Simulation summary

Ba2BiKO5 (Immm, orthorhombic), (010) biaxial strain, ε∥ = -3%, ε⊥ = 0 by HSE06+BSE → lowest direct exciton binding energy 0.906 eV
Mg2Na2PSb (P4mm, tetragonal) by HSE06 hybrid DFT → calculated energy gap 1.46 eV